Calculated properties

Within hybrid DFT (HSE06), V_Zn^0 (site 4 of 5) in ordered Cd0.375Zn0.625S0.625Se0.375 (Cm, #8) (32 atoms/cell) (remark: doubtful: the moment doesn't fit the electron count, so bands are partly filled on this k-mesh) is found to have a theoretical widest band gap in the vicinity of the Fermi level of 1.990 eV, a theoretical HOMO-LUMO energy gap ΔEHL of 0.000 eV, a M_tot per cell of 1 μ_B and a largest on-site spin moment of 0.247 μ_B.
Within r²SCAN+SOC, V_Se^0 (site 3 of 3) in a sheet of ordered HfPtS1.5Se2.5 (36-atom simulation cell, with respect to the elemental phases) (remark: doubtful: it includes the strain energy of another functional's geometry) is found to have an E_f of 1.66 eV.
Cl substituting for Te (site 2 of 4) in GeBi4Te7 (P-3m1) (1 in 21) was studied in rVV10, where its theoretical widest band gap in the vicinity of the Fermi level equals 0.419 eV and its theoretical HOMO-LUMO energy gap ΔEHL equals 0.000 eV. Measurements on undoped GeBi4Te7 (P-3m1) find a band gap of 0.22 eV (0 K).
Ag_Ti in ilmenite MgTiO3 (substitution level 1/8) was studied in LC-ωPBE (remark: doubtful: the run may have ended in a false, metastable or unconverged electronic or spin state), where its theoretical widest band gap in the vicinity of the Fermi level equals 2.856 eV and its theoretical HOMO-LUMO energy gap ΔEHL equals 0.000 eV. When undoped MgTiO3 (geikielite, R-3) is measured, the band gap is 3.7 eV.
Within SOGGA, Co8NiB2Si4 (I-42m) is found to have a density of states within about 0.4 eV of the Fermi energy of 0.847 states/eV per atom.
Within MACE-MPA-0 (machine-learned potential), Mg2Sc2Pd3Pt9 (I4/mmm, #139) is found to have a mean atomic volume of 16.0 A^3/atom.
P_Te in Ir2AuTe4 (Fd-3m, #227) (substitution level 1/32) was studied in r²SCAN+SOC (remark: doubtful: it includes the strain energy of another functional's geometry), where its substitutional energy equals 0.30 eV.
Within vdW-DF2, a neutral Pt-on-Al antisite (site 2 of 3) in Sr2Pt3PdAl4 (P-4m2) (30-atom cell, from the pure elements) (remark: doubtful: it includes the strain energy of another functional's geometry) is found to have an E_f of 0.40 eV.
V_Sc^0 (site 3 of 3) in Sc3PTe (P-1, #2) (30 atoms/cell) was studied in r²SCAN+D3(BJ), where its density of states within about 0.4 eV of the Fermi energy equals 0.751 states/eV per atom.
NaHgPS4 (I-4, #82) was studied in DFT (LDA) (remark: doubtful: it includes the strain energy of another functional's geometry), where its formation energy equals -0.54 eV per atom.
An atomically thin sheet of Hf2VSnSe8 (P2/m, #10) (1 layer thick) was studied in HSE06+D3(BJ) (remark: not the ground state), where its ionisation energy equals 5.92 eV.
A slab model of the (010) surface of CaMgO2 (thickness ≈ 9 Å, Cu substituted for the outermost Mg) was studied in PBEsol+U+D3, where its magnetization M equals 0.12 μ_B/atom.
Sn3Te4 (R-3m, #166) was studied in hybrid DFT (HSE06), where its density of states within about 0.4 eV of the Fermi energy equals 0.422 states/eV per atom.
Rb5CuBiSb (R3m) was studied in PET-OMat-S+D3(BJ) (machine-learned potential), where its transverse elastic wave velocity in the polycrystal equals 1.154 km s⁻¹ and its Debye temperature from elastic wave velocities equals 112.9 K.
Within hybrid DFT (HSE06), IrSb2 (P21/c, #14) is found to have a theoretical min. direct gap of 1.099 eV.
Within r²SCAN+rVV10, tetragonal Pt3Al (P4/mbm, #127) is found to have a density of states within about 0.4 eV of the Fermi energy of 0.508 states/eV per atom.
Pb substituting for Ge in thortveitite-type In2Ge2O7 (C2/m) (1 in 6) was studied in DFT (LDA), where its theoretical widest band gap in the vicinity of the Fermi level equals 1.540 eV and its theoretical HOMO-LUMO energy gap ΔEHL equals 1.540 eV. As measured, undoped In2Ge2O7 (C2/m) has a band gap of 4.43 eV.
Within DFT-PBEsol, Ti4Mo3 (C2/m, #12) is found to have a Debye temperature from elastic wave velocities of 345.2 K.
Within SevenNet-0+D3(BJ) (machine-learned potential), Cl_S in BaLa2S4 (I-42d, #122) (substitution level 1/16) is found to have a substitutional energy of -0.33 eV.
V3Ru4Ni (I4/mmm, #139) was studied in DFT-PBEsol, where its C33 equals 372.7 GPa, its C44 equals 123.7 GPa, its VRH Poisson's ratio equals 0.323, its polycrystalline longitudinal sound velocity equals 6.494 km s⁻¹, its transverse elastic wave velocity in the polycrystal equals 3.322 km s⁻¹ and its Debye temperature from elastic wave velocities equals 473.0 K.
Within DFT (r2SCAN), Pb3GeSn8S8Te2Se2 (Cm, #8) is found to have a formation energy of -0.41 eV per atom.
the Sc2RuAl3(10-10) surface (P63/mmc, #194) (d_slab = 13.7 Å) was studied in mBEEF, where its WF equals 3.62 eV.
Within r²SCAN+SOC, Sc_Bi^0 in Sc2Cu2Bi (P4/mbm, #127) (30-atom simulation cell, with respect to the elemental phases) (remark: doubtful: it includes the strain energy of another functional's geometry) is found to have an E_f of 0.76 eV.
Within MVS, BaCu3S3 (Pm-3n, #223) is found to have a density of states within about 0.4 eV of the Fermi energy of 0.326 states/eV per atom.
the Sr2In3Bi2(110) surface (C2/m, #12) (d_slab = 14.2 Å) was studied in DFT-PBEsol, where its surface formation energy equals 0.44 J/m^2.
ordered Ga0.4Al0.6As0.6Sb0.4 (Imm2, #44) was studied in DFT (LDA) (remark: doubtful: it includes the strain energy of another functional's geometry), where its formation energy equals -0.29 eV per atom.
Within DFT (LDA), alpha-Li2O (remark: doubtful: it includes the strain energy of another functional's geometry) is found to have a formation energy of -2.04 eV per atom. Measurements on it find a formation enthalpy of -2.06 eV/atom (298 K).
Within HSE12s, ordered Sc0.75In0.25N (Pmmn, #59) is found to have a theoretical widest band gap in the vicinity of the Fermi level of 1.772 eV and a theoretical HOMO-LUMO energy gap ΔEHL of 1.772 eV.
SrSb2 (P21/m, #11) was studied in r²SCAN-L (remark: doubtful: it includes the strain energy of another functional's geometry), where its formation energy equals -0.75 eV per atom.
Within HISS, the TaMo2CN2(11-20) surface (P-6m2, #187) (d_slab = 4.3 Å) is found to have a theoretical bandgap energy of 0.00 eV.
V3Ga2N (P4132, #213) was studied in r²SCAN-L, where its density of states within about 0.4 eV of the Fermi energy equals 0.625 states/eV per atom.
Within vdW-DF-C09, PtCoNi2Si2 (P4mm, #99) is found to have a density of states within about 0.4 eV of the Fermi energy of 0.671 states/eV per atom.